First-principles data

intact Si-O bond near the interface of nitrided SiO2 on Si(001), 0.9 Å into the amorphous SiO2 from interface 1, total charge 0, reaction: among the atoms of Si-O + H2O, a step that breaks O-H and forms Si-O and O-H | HSE06 (remark: one path at one site in one model; the reactants have a lower arrangement; not checked against measurements) | energy of the reaction-path starting point relative to the neutral site and H2O at infinite separation -0.05 eV